DFT results

RbNaLiAsCl6 [R3] / MS-B86bl (remark: doubtful: it includes the strain energy of another functional's geometry) / energy of mixing ΔE_mix (reference states: RbLi2AsCl6 and RbNa2AsCl6, both in space group R-3): 4.436 meV atom⁻¹